DFT results

compound  space group  method  D(EF) [per eV per atom]
Y3Co2Zn4  C2/m  r²SCAN  0.49
Zr3TiC2Se2  P3m1  r²SCAN  0.20